Computed values

trigonal palladium ditelluride (0001) deposited on trigonal calcium magnesium nitride (0001)
functional: r2SCAN+rVV10
remark: this method failed a lab check: work of separation
ideal work of separation: 0.704 J m-2

orthorhombic Mg₂PN₃ (100)/orthorhombic lead zirconate (011) heterojunction
functional: r2SCAN+rVV10 with HSE06 band edges
valence band lineup (Mg₂PN₃ measured from PbZrO₃): 0.327 eV
conduction band lineup (Mg₂PN₃ measured from PbZrO₃): 1.94 eV

junction between InP₀.₅As₀.₅ and Al₀.₂₅In₀.₇₅As on a (001) InP substrate
functional: HSE06+SOC
conduction band lineup (Al0.25In0.75As measured from InP0.5As0.5): 0.113 eV
valence band lineup (InP0.5As0.5 measured from Al0.25In0.75As): -0.0694 eV
theoretical band gap Eg of InP0.5As0.5: 0.834 eV
theoretical band gap Eg of Al0.25In0.75As: 0.878 eV

cubic dysprosium oxide (110) deposited on rhombohedral Ga₇Te₁₀ (011̄2)
functional: r2SCAN+rVV10
ideal work of separation: 0.955 J m-2
minimum distance across the interface d_min: 1.87 angstrom
interface dipole: -2.24 eV

hafnium oxide with an Ir₃Zn overlayer
functional: DFT (r2SCAN)
remark: a learned potential made the glass
work function of the separated electrode: 4.52 eV
unrelaxed W_sep: 1.89 J m-2

cubic platinum (100) deposited on tetragonal silver indium sulfide (110)
functional: r2SCAN+rVV10
remark: this method failed a lab check: work of separation
ideal work of separation: 2.35 J m-2

Pbam PbZrO3(011) on Fdd2 Sr3As4(010), fit 2
functional: r2SCAN+rVV10 with HSE06 band edges
valence band lineup (PbZrO₃ measured from Sr₃As₄): -2.47 eV
conduction band lineup (PbZrO₃ measured from Sr₃As₄): -0.0705 eV

tetragonal lithium hydroxide (001)/trigonal CaMg₂Bi₂ (0001) heterojunction
functional: r2SCAN+rVV10 with HSE06 band edges
valence band lineup (LiOH measured from CaMg₂Bi₂): -5.66 eV
conduction band lineup (LiOH measured from CaMg₂Bi₂): -0.0449 eV

Ti₂NbGa (space group Cmcm)
functional: DFT (r2SCAN)
magnetic moment per atom: 0.0 μB per atom

cubic aluminum (100) deposited on orthorhombic aluminum tetraoxycarbide (010), lattice match 2
functional: r2SCAN+rVV10
minimum distance across the interface d_min: 1.76 angstrom
interface dipole: -0.574 eV

hexagonal ScAl₃C₃ (0001) deposited on cubic zinc gallate (111)
functional: r2SCAN+rVV10
ideal work of separation: 3.87 J m-2
minimum distance across the interface d_min: 2.05 angstrom
interface dipole: 0.103 eV

cubic cesium fluoride (110) deposited on cubic cadmium selenide (110), lattice match 3
functional: r2SCAN+rVV10
ideal work of separation: 0.665 J m-2
minimum distance across the interface d_min: 2.26 angstrom
interface dipole: -2.52 eV

calcium iodide/In2Se3-oct van der Waals heterostructure
functional: HSE06 with r2SCAN's spin-orbit shift
theoretical band gap Eg of In₂Se₃-oct: 1.50 eV
theoretical band gap Eg of CaI₂: 4.65 eV

orthorhombic Ag₃Sn (100) deposited on cubic boron arsenide (111)A, lattice match 2
functional: r2SCAN+rVV10
remark: this method failed a lab check: work of separation
ideal work of separation: 1.55 J m-2

trigonal titanium disulfide (0001) deposited on orthorhombic CaNb₂O₄ (010)
functional: r2SCAN+rVV10
ideal work of separation: 1.51 J m-2
minimum distance across the interface d_min: 2.72 angstrom
interface dipole: 3.46 eV

hexagonal molybdenum phosphide (101̄0)/orthorhombic zirconia (100) contact
functional: r2SCAN+rVV10 with HSE06 band edges
remark: this method failed a lab check: a barrier's change between two metals on one substrate
electron injection barrier: 1.49 eV
hole injection barrier: 4.01 eV

tungsten (110)/polar orthorhombic hafnia-type hafnium oxide (210)
functional: r2SCAN+rVV10
remark: this method failed a lab check: a work of adhesion's change between two substrates
ideal work of separation: 1.78 J m-2
adhesion work (no more than twice the surface energy of the metal): 1.78 J m-2
contact angle θ: 123 deg

tin (100)/lanthanum oxyorthosilicate (1̄01)
functional: r2SCAN+rVV10
interfacial spacing d: 2.24 angstrom

Pnnm OsP2(101) on Fd-3m Si(100)
functional: r2SCAN+rVV10
ideal work of separation: 2.60 J m-2
minimum distance across the interface d_min: 2.19 angstrom
interface dipole: 0.0486 eV

tetragonal niobium arsenide (101)/orthorhombic Gd₃NbO₇ (111) contact, lattice match 2
functional: r2SCAN+rVV10 with HSE06 band edges
remark: this method failed a lab check: a barrier's change between two metals on one substrate; 4f levels left out
electron injection barrier: 0.541 eV
hole injection barrier: 3.72 eV

cubic lanthanum nitride (100)/hexagonal tungsten disulfide (0001) heterojunction
functional: r2SCAN+rVV10 with HSE06 band edges
valence band lineup (LaN measured from WS₂): 0.667 eV
conduction band lineup (LaN measured from WS₂): -0.195 eV

tetragonal InGaSb₂ (100) [zincblende (110)]/orthorhombic yttrium borate (100) heterojunction
functional: r2SCAN+rVV10 with HSE06 band edges
valence band lineup (InGaSb₂ measured from YBO₃): 4.07 eV
conduction band lineup (InGaSb₂ measured from YBO₃): -2.94 eV

trigonal selenium (101̄0) deposited on orthorhombic disilicon dinitride oxide (110), lattice match 3
functional: r2SCAN+rVV10
ideal work of separation: 0.660 J m-2
minimum distance across the interface d_min: 2.45 angstrom
interface dipole: -1.20 eV

hexagonal sodium arsenide (0001)/cubic cadmium sulfide (111)A heterojunction
functional: r2SCAN+rVV10 with HSE06 band edges
valence band lineup (Na₃As measured from CdS): 1.31 eV
conduction band lineup (Na₃As measured from CdS): -0.0808 eV

Ru₂Si/zinc selenide (110) contact
functional: r2SCAN with HSE06 band edges
remark: this method failed a lab check: a barrier's change between two contacts on one III–V crystal; this method failed a lab check: a barrier's change between two nitrides or other such compounds on Si or Ge
electron injection barrier: 0.908 eV
hole injection barrier: 1.38 eV

Sc₄HfN₅ (space group Immm)
functional: DFT (r2SCAN)
density: 6.25 g cm⁻³
energy above the lowest-energy combination of other phases: 6 meV/atom
E_coh per atom: 6.83 eV/atom
N(EF): 0.13 per eV per atom

Ga₂GeTe (space group I4̄2d)
functional: DFT (r2SCAN)
shear modulus G: 33 GPa
elastic modulus (E): 83 GPa

cubic ScPdSb (110) deposited on cubic zinc telluride (110)
functional: r2SCAN+rVV10
ideal work of separation: 1.54 J m-2
minimum distance across the interface d_min: 2.61 angstrom
interface dipole: 0.225 eV

Fddd RuAl2(101) on Pnma TlAgTe(100)
functional: r2SCAN+rVV10
ideal work of separation: 1.07 J m-2
minimum distance across the interface d_min: 2.63 angstrom
interface dipole: 1.29 eV

rocksalt scandium monocarbide, element: C, hole: whole
functional: r2SCAN, with a whole hole
C K-edge E0 (first inflection, FCH): 280.3 eV
position of the first C K-edge XANES peak (full core hole): 280.7 eV
X-ray absorption cross section at the first maximum of the carbon K edge in the full-core-hole approximation: 1.340 Mb
C K-edge XANES main peak position with a full core hole: 294.5 eV

ordered ScTe₀.₅S₀.₅ (space group R3m)
functional: DFT (r2SCAN)
magnetic moment per atom: 0.0 μB per atom

cubic ScPdSb (100)/monoclinic tantalum oxynitride (111̄) heterojunction
functional: r2SCAN+rVV10 with HSE06 band edges
valence band lineup (ScPdSb measured from TaON): 3.09 eV
conduction band lineup (ScPdSb measured from TaON): 0.412 eV